Simulation summary

hybrid DFT (HSE06) predicts that K₃H₂F (100) in Immm (9.7 Å thick film) has an electron affinity χ of 0.7 eV.
DFT (r2SCAN) gives the (010) surface of Nb3AsP2 in Fdd2 (14.3 Å film) an electron affinity χ of 3.9 eV.
rev-vdW-DF2 gives a sheet of WSTe in P63mc (1 layer) (remark: doubtful) an electron affinity χ of 3.3 eV.
AM05 gives Ga₃AlPAs₃ (11-20) in P3m1 (4.0 Å thick film) an electron affinity χ of 3.5 eV.
DFT-PBEsol predicts that Ga₄AlN₂As₃ (11-20) in R3m (7.3 Å thick film) has an electron affinity χ of 4.0 eV.
vdW-DF2 gives InAl₂NP₂ (100) in Imm2 (7.5 Å thick film) an electron affinity χ of 4.0 eV.
r2SCAN+D3(BJ) gives a sheet of Hf3ZrTiSe10 in Cm (1 layer) an electron affinity χ of 5.3 eV.
rVV10 gives a nanosheet of Hf₄ZrS₄Se₆ in Cm (1-layer) an electron affinity χ of 5.2 eV.
rev-vdW-DF2 gives a nanosheet of ScGeBiTe₄ in R3m (1-layer) (remark: doubtful) an electron affinity χ of 5.0 eV.
hybrid DFT (HSE06) gives AgHg₂BSe₄ (100) in I-4 (14.4 Å thick film) an electron affinity χ of 5.1 eV.
DFT-PBEsol gives a (100) slab of potassium tin hydride (KSnH) in Ama2 (14.0 Å thick film) an electron affinity χ of 2.8 eV.
N12 predicts that a (100) slab of cadmium mercury sulfide (Cd₂HgS₃) in Cmc2₁ (6.2 Å thick film) has an electron affinity χ of 3.9 eV.
HSE12s predicts that a slab cut parallel to the (100) plane of Ba₂CdB₂O₆ (~8 Å thick, outermost Ba replaced by Ca) has an electron affinity χ of 2.3 eV.
DFT (r2SCAN) predicts that a nanosheet of AlGeTe₃ in P-31m (thickness of 2 layers) has an electron affinity χ of 4.0 eV.
hybrid DFT (HSE06) predicts that the (100) surface of YBiSe in P4/nmm (8.4 Å film) has an electron affinity χ of 3.9 eV.
DFT-PBEsol gives Zn₄SSe₂Te (11-20) in R3m (4.0 Å thick film) an electron affinity χ of 3.2 eV.